DFT results

- MgPtIn4 (I4/mcm), Co substituting for Pt, 1 in 4: PBEsol density of states within about 0.4 eV of the Fermi level 0.457 states/eV per atom
- strontium copper fluoride (Sr2CuF8) (C2/m): r2SCAN0 calculated band gap 1.83 eV
- Ag5Al7 (Pm): vdW-DF3-opt2 density of states within about 0.4 eV of the Fermi level 0.321 states/eV per atom
- φ-AgIn2 (I4/mcm), Ca substituting for In, 1 in 16: r²SCAN density of states within about 0.4 eV of the Fermi level 0.366 states/eV per atom
- Mg5LaY2 (I4/mmm), (100) surface, 13.2 Å film: HISS calculated band gap 0.00 eV
- Y2Pt3NiGe4 (C222), La substituting for Y, 1 in 6: PBEsol (remark: doubtful: the k-mesh, or the interpolation on it, may be too coarse) lattice constant a 5.930 Å, lattice constant b 5.921 Å, lattice constant c 10.14 Å
- magnesium carbide (Mg2C) (Fm-3m), (110) facet, 11.5 Å film: PET-OMAD-S (machine-learned potential) surface energy 1.39 J/m²
- ZrNbTi6Si8 (P2/m), neutral Ti vacancy (site 3 of 4), 32-atom cell: PBEsol+DMFT largest lasting moment of a d shell in the paramagnet 0.149 μB, largest instantaneous moment of a d shell 1.697 μB
- Hf4SeS (P-6m2), Zr substituting for Hf (3-fold site), 1 in 16: MS1 density of states within about 0.4 eV of the Fermi level 0.445 states/eV per atom
- LaVOSe2 (C2/m), (010) surface, 3.9 Å film: r²SCAN surface energy 0.48 J/m²
- VSnPtSe6 (Cm), sheet, 2 layers: r²SCAN largest spin moment on one atom 1.365 μB
- B1 NpTe, (110) facet, 10.8 Å film: PBEsol (remark: doubtful) density of states within about 0.2 eV of the Fermi level 4.401 states/eV per atom
- Pt3TeSe4S (Cm): HSE06+D3(BJ) calculated band gap 0.00 eV
- intermetallic Pd3AuCu (C2/c): PBEsol energy of formation -0.06 eV per atom
- intermetallic Cu8In (I4/mmm), (100) facet, 3.9 Å film: r2SCAN+D3(BJ) density of states within about 0.2 eV of the Fermi level 0.335 states/eV per atom
- RuWO5 (Pmma), neutral Ru-on-W antisite, 28-atom cell: r²SCAN (remark: doubtful: the result may have an error that comes from the set-up or the analysis) mean outward shift of the defect site's first shell of neighbours 0.037 Å
- manganese tin fluoride (Mn2SnF6) (P-31m), (11-20) facet, 5.5 Å film: r2SCAN+rVV10 ionization potential 5.66 eV
- intermetallic AgAl (P4/mmm), (100) facet, 7.1 Å film: r²SCAN mean distance to the nearest neighbour 2.730 Å, distance between the film's outermost nuclei 5.531 Å, shortest distance between two atoms 2.640 Å
- antiperovskite Rb3AuO, Cd incorporated on the Au sublattice, 1 in 7: r2SCAN+D3(BJ)-ATM calculated gap between filled and empty levels 0.000 eV
- TaWS3Se, P incorporated on the S sublattice (site 1 of 3) in a sheet, 1 in 18: r²SCAN density of states within about 0.4 eV of the Fermi level 0.387 states/eV per atom
- intermetallic MgIrCoAl (F-43m): HSE06 density of states within about 0.4 eV of the Fermi level 0.255 states/eV per atom
- MgLaPdAg (R3m): PET-OMAD-S (machine-learned potential) elastic constant C44 20.38 GPa, Poisson's ratio (Hill average) 0.341, longitudinal speed of sound in a polycrystal 3.510 km/s, transverse speed of sound in a polycrystal 1.725 km/s, elastic Debye temperature 204.4 K
- intermetallic V3Al (Pm-3n), As incorporated on the Al sublattice, 12.5% As: r²SCAN density of states within about 0.4 eV of the Fermi level 1.198 states/eV per atom, spin polarisation near the Fermi level -15.36 %, net spin moment of the cell 12.06 μB, largest spin moment on one atom 0.441 μB
- FeGe2, (100) film, about 9 Å thick, with Sn for the outermost Ge: r²SCAN density of states within about 0.2 eV of the Fermi level 0.549 states/eV per atom, spin polarisation near the Fermi level -28.00 %, largest spin moment on one atom 2.388 μB